DFT results

Task: estimate the r2SCAN+U result for 6H-strontium manganese trioxide.
Answer: electron effective mass m* 3.30 mₑ

Q: What does r2SCAN+SOC give for barium fluorogermanate (space group Fm-3m, No. 225)?
A: The electronic band gap at the r2SCAN+SOC level is 7.32 eV.

Q: What does r2SCAN meta-GGA give for Zr6SnC (space group R-3, No. 148)?
A: The second-order elastic constant C11 is 174 GPa, the second-order elastic constant C12 is 65.5 GPa, the second-order elastic constant C13 is 75.8 GPa, the second-order elastic constant C33 is 194 GPa, the second-order elastic constant C44 is 50.2 GPa and the second-order elastic constant C14 is 5.7 GPa.

Q: What does r2SCAN+rVV10 give for BaCdBiF (space group P4/nmm, No. 129)?
A: The hole effective mass mh* in the (001) plane is 0.27 mₑ.

Q: What does r2SCAN+U give for Gd6PuO12 (space group R-3)?
A: The theoretical band gap is 1.47 eV.

Q: What does r2SCAN meta-GGA give for SrLaMg4Pt2 (space group Amm2, No. 38)?
A: The plasma frequency ωp is 3.09 eV, the Fermi velocity vF (rms) is 3.85 ×10⁵ m/s, the ρ·λ is 22.0 ×10⁻¹⁶ Ω m², the minimum plasma energy ħω_p is 2.28 eV, the ħω_p (max) is 3.77 eV and the ρ0λ along the best axis is 15.2 ×10⁻¹⁶ Ω m².

Task: estimate the r2SCAN meta-GGA result for Ga2Al5 (space group R-3m, No. 166).
Answer: plasma frequency ωp 12.29 eV, Fermi velocity vF (rms) 15.8 ×10⁵ m/s, ρ·λ 5.32 ×10⁻¹⁶ Ω m², minimum plasma energy ħω_p 12.18 eV, ħω_p (max) 12.49 eV and ρ0λ along the best axis 5.17 ×10⁻¹⁶ Ω m²

Q: What does r2SCAN+U give for calcium manganese oxide (space group R-3, No. 148)?
A: The volume is 11.5 Å^3/atom.

Q: What does r2SCAN meta-GGA give for cadmium zinc thiocyanate (space group I-4, No. 82)?
A: The volume is 20.1 Å^3/atom.

Task: estimate the HSE06 hybrid DFT result for KTl3(SeO3)2 (space group P-3m1, No. 164).
Answer: theoretical band gap 4.26 eV

Task: estimate the HSE06 hybrid DFT result for ilmenite-type zinc metasilicate.
Answer: theoretical direct gap Eg^dir 6.18 eV and theoretical Eg (with SOC) 5.96 eV

Q: What does r2SCAN meta-GGA give for SrPt3Au9 (space group C2/m, No. 12)?
A: The mean Bader atomic volume of strontium is 17.5 Å^3, the mean Bader atomic volume of platinum is 17.8 Å^3 and the mean Bader atomic volume of gold is 19.3 Å^3.

Q: What does r2SCAN meta-GGA give for La2Cu2Ag (space group P4/mbm, No. 127)?
A: The G is 13.8 GPa, the tensile modulus is 38.4 GPa, the Poisson ratio (ν) is 0.39, the calculated density is 7.30 g/cm3, the incompressibility K is 59.6 GPa and the universal anisotropic index is 1.9.

Task: estimate the r2SCAN+U+rVV10 result for Tl3CuMn2Cl8 (space group P-3m1, No. 164).
Answer: Mn 3d-band center vs. VBM (occupied states) -4.21 eV, chlorine 3p occupation number per atom 5.6 and Cl 3p-band center vs. VBM (occupied states) -3.88 eV

Task: estimate the r2SCAN meta-GGA result for CaTlH (space group P4/nmm, No. 129).
Answer: electric field gradient Vzz at Ca 0.24 ×10²¹ V/m², η of the EFG at Ca 0.00, magnitude of the Ca quadrupole coupling constant 0.239 MHz, highest NQR transition frequency for Ca 0.051 MHz, electric field gradient Vzz at Tl -23.5 ×10²¹ V/m² and η of the EFG at Tl 0.00

Q: What does r2SCAN meta-GGA give for La4AgCu6S10 (space group P-1)?
A: The mean atoms-in-molecules (AIM) charge on Ag is 0.48 e, the mean atoms-in-molecules (AIM) charge on La is 1.90 e, the mean atoms-in-molecules (AIM) charge on Cu is 0.49 e and the mean atoms-in-molecules (AIM) charge on S is -1.10 e.

Q: What does r2SCAN meta-GGA give for CaScAg2 (space group P4/mmm, No. 123)?
A: The Sc–Ag nearest-neighbor distance is 2.92 Å and the Ca–Ag nearest-neighbor distance is 3.24 Å.

Q: What does r2SCAN meta-GGA give for PtGaAl (space group F-43m)?
A: The heat of formation is -0.81 eV atom⁻¹.

Task: estimate the r2SCAN meta-GGA result for CaRu4B4 (space group P42/nmc, No. 137).
Answer: partial DOS of Ca 3d states at EF per eV and Ca atom 0.31, partial DOS of Ru 4d states at EF per eV and Ru atom 1.40 and partial DOS of B 2p states at EF per eV and B atom 0.18

Q: What does r2SCAN meta-GGA give for Ti2Ru3Ga (space group P-3m1, No. 164)?
A: The interband contribution to ε2 at 3 eV is 30 and the interband contribution to ε2 at 5 eV is 13.

Q: What does r2SCAN meta-GGA give for Ce2CoGa9Ge2 (space group P4/nmm, No. 129)?
A: The bulk resistivity times mean free path along the axis where the product is largest is 69.2 ×10⁻¹⁶ Ω m².

Task: estimate the r2SCAN meta-GGA result for Y4AuO7 (space group C2/m).
Answer: bare Drude plasma energy 2.26 eV, unscreened plasma energy (minimum over polarisation directions) 0.01 eV, lowest volume plasmon energy Ep 1.70 eV, threshold photon energy ħω_ib for interband absorption 2.66 eV, transparency bandwidth above the plasmon resonance 0.96 eV and percentage of solar radiation absorbed by an opaque slab 75 %

Q: What does HSE06 hybrid DFT give for CsNaPuBr6 (space group P-31c)?
A: The theoretical band gap is 2.30 eV.

Q: What does r2SCAN meta-GGA give for CaGe2 (space group P63mc)?
A: The width of the energy range where the principal components of Re ε differ in sign is 0.00 eV and the ⟨ε2^inter⟩ (800–2500 nm) is 3.2.